crystal  symmetry  case  functional  I vibrational energy ħω (lowest of three modes, frozen host lattice) [meV]  intermediate ħω of the three localized I modes in a rigid host lattice [meV]  highest vibrational mode energy ħω of I (host atoms fixed) [meV]
NiSi  Pnma  interstitial I (I(i)) diffusion, ground state I on a Si site with the Si kicked out, highest saddle point for migration along [010], I coordinated by 5 Ni and 4 Si, host Ni and Si displaced from lattice sites  r²SCAN  14  20  23